Calculated properties

MACE-MPA-0 (machine-learned potential) gives a neutral native barium interstitial (Ba$_{i}$) in Ba$_2$BiNbO$_6$ (R3) (30-atom cell, from the pure elements) a formation energy of 1.4 eV.

DFT-r2SCAN predicts that BeMg3S4 (I-42m) has a volume of 20 Å³/atom.

DFT-HSE06 gives the (110) facet of Ti$_2$WRu (P4/mmm) (10.9 Å film) (remark: doubtful: it includes the strain energy of another functional's geometry) a surface energy of 3.0 J/m2.

DFT (LDA) gives hcp Al (P63/mmc) a density of states within about 0.4 eV of the Fermi level of 0.415 states/eV per atom.

r2SCAN+rVV10 gives the (100) surface of Sr2MnO3F (P4/nmm) (3.8 Å film) (remark: not the ground state) a magnetic moment of 0.6 μB/atom.

DFT-r2SCAN gives TiFeNiAl (F$\bar{4}$3m) a density of states within about 0.4 eV of the Fermi level of 0.442 states/eV per atom, a spin polarisation near the Fermi level of 53.41 % and a largest spin moment on one atom of 1.178 μB.

DFT-r2SCAN gives the (110) facet of Hf$_2$TaIr (P4/mmm) (4.6 Å film) a surface energy of 1.9 J/m2.

r2SCAN+SOC predicts that a neutral aluminum-on-gallium antisite (Al$_{Ga}$) in ordered PdGa$_{0.25}$Al$_{0.75}$ (R3) (32-atom cell, from the pure elements) (remark: doubtful: it includes the strain energy of another functional's geometry) has a formation energy of -0.6 eV.

DFT-r2SCAN predicts that the (110) facet of MgRhNiIn (F$\bar{4}$3m) (8.8 Å film) has a density of states within about 0.2 eV of the Fermi level of 0.500 states/eV per atom.

DFT-HSE06 gives the (110) facet of Zr$_4$AuIn$_3$ (P4/mmm) (8.8 Å film) a density of states within about 0.2 eV of the Fermi level of 0.802 states/eV per atom.

r2SCAN+rVV10 predicts that Ti$_3$WCo$_2$ (P4/mmm) has a formation energy of -0.2 eV/atom.

vdW-DF3-opt2 predicts that a tantalum-for-zirconium substitution (Ta$_{Zr}$) in ZrIr$_2$ (I4$_1$/amd) (1 in 8) (remark: doubtful: it includes the strain energy of another functional's geometry) has a substitution energy of 0.3 eV.

DFT (LDA) gives the (110) surface of VMnAl2 (F-43m) (8.3 Å film) (remark: doubtful) a magnetic moment of 0.2 μB/atom.

r2SCAN+D3(BJ) gives a lanthanum-for-tantalum substitution (La$_{Ta}$) (site 1 of 2) in 1T'-TaTe$_2$ (1 in 9) a lattice constant a of 15.02 Å, a lattice constant b of 3.807 Å, a lattice constant c of 9.378 Å, a mean distance from the doped site to its 6 nearest neighbours of 3.039 Å and a change in volume per atom of 5.951 %.

TASK gives AgCoF$_4$ (Cmmm) (remark: not the ground state; doubtful) an electron effective mass of 3.47 m_e.

optPBE-vdW predicts that VAl$_2$ (Fddd) has a density of states within about 0.4 eV of the Fermi level of 0.670 states/eV per atom.